DFT results

With rev-vdW-DF2, we obtain for dissociation of adsorbed AlH₃F into AlH₃* and F* on Al-terminated Al₃Ti(110) a r(Al···F) of the scissile bond in the transition structure of 3.26 angstrom, a ν‡ (magnitude of the imaginary frequency, fixed slab) of 81 1/cm, a net charge on the adsorbate at the saddle point (Bader partitioning) of -1.95 e and a ZPVE correction to the forward barrier height of 0.00 eV.
With rev-vdW-DF2, we obtain for the reaction AlH(CH3)F* → AlH(CH3)* + F* on Al-terminated Al3Ta(110) a r(Al···F) of the scissile bond in the transition structure of 2.77 angstrom, a ν‡ (magnitude of the imaginary frequency, fixed slab) of 99 1/cm, a net charge on the adsorbate at the saddle point (Bader partitioning) of -1.17 e and a ZPVE correction to the forward barrier height of -0.03 eV.